{"compound": "BaPdAgSn2", "space_group": "No. 129", "method": "DFT-r2SCAN", "Pd quadrupolar coupling constant CQ (absolute value) [MHz]": 16.1, "maximum palladium nuclear quadrupole resonance (NQR) frequency [MHz]": 4.83, "principal EFG component Vzz at the Ag site [×10²¹ V/m²]": 0.27, "asymmetry parameter η of the Ag EFG tensor": 0.00}
{"compound": "Ba5LaPd4", "space_group": "No. 12", "method": "DFT-r2SCAN", "Ba 5d projected DOS at the Fermi level (states/eV per Ba atom)": 0.60, "La 5d projected DOS at the Fermi level (states/eV per La atom)": 0.58, "La 4f projected DOS at the Fermi level (states/eV per La atom)": 0.070, "Pd 4d projected DOS at the Fermi level (states/eV per Pd atom)": 0.035}
{"compound": "C10H13NO6", "space_group": "No. 1", "method": "r2SCAN+rVV10", "bulk modulus [GPa]": 17}
{"compound": "RbKCeCl6", "space_group": "P-31c", "method": "r2SCAN+rVV10 shifted to the HSE06 gap", "direct-transition absorption onset at α = 1 × 10⁴ cm⁻¹ [eV]": 3.42, "calculated absorption edge offset above Eg [eV]": 0.16, "direct-transition absorption onset at α = 10 × 10⁴ cm⁻¹ [eV]": 3.47, "direct absorption coefficient at 589 nm [per μm]": 0.00, "ideal solar cell efficiency for a 0.5 μm thick absorber with direct absorption only [%]": 1.6}